* tetragonal Sr2BiTaO6 (P4/mmm): GGA-PBE volume 15.6 Å³/atom
* BaSrMo2O6 (P4/mmm), -3.6% biaxial strain in the (001) plane: GGA-PBEsol density of states within about 0.2 eV of the Fermi level 0.337 states/eV per atom, mean in-plane stress, positive in tension -19.74 GPa
* Fe7Co (Cmmm): EAM (force field) volume 11.7 Å³/atom
* rhombohedral Ti4C3N (R-3m), (0001) in-plane biaxial strain of -0.75%: WC density of states within about 0.2 eV of the Fermi level 0.213 states/eV per atom
* orthorhombic Ca2AsVO6 (Cmc21): PBE+U formation energy -2.66 eV/atom
* hexagonal BaAlBO3F2 (P-62c): GGA-PBEsol mean electron effective mass 0.45 m_e
* trigonal GaB2N2P (P3m1), pressurized to 12 GPa: GGA-PBEsol volume 9.2 Å³/atom
* orthorhombic AlB3N4 (Imm2): PBE+D3(BJ) volume 9.9 Å³/atom
* cubic perovskite BiAlO3, pressurized to 4 GPa: GGA-PBEsol volume 10.4 Å³/atom
* hexagonal FeSb (P63/mmc): MACE-MPA-0 (machine-learned potential) volume 17.7 Å³/atom
* B6N5P (R32): rev-vdW-DF2 mean electron effective mass 0.74 m_e
* In3PAs2 (P63mc): GGA-PBEsol volume 27.2 Å³/atom
* W3Fe20C6 (Fm-3m): GGA-PBE volume 10.0 Å³/atom
* monoclinic MnMoAs2Cl2 (Cm), (001) in-plane biaxial strain of +1.6%: rev-vdW-DF2 density of states within about 0.2 eV of the Fermi level 0.536 states/eV per atom, spin polarisation near the Fermi level -10.72 %, largest spin moment on one atom 2.412 μB, energy relative to the unstrained cell 3.045 meV/atom, mean in-plane stress, positive in tension 1.571 GPa
* YCl3, sheet: PET-OMAD-S (machine-learned potential) (remark: without LO-TO splitting) highest zone-center phonon frequency 299 cm-1
* tetragonal TaO2F (P4/mmm), -0.75% uniaxial strain parallel to [110]: PET-OMAD-S (machine-learned potential) volume 15.1 Å³/atom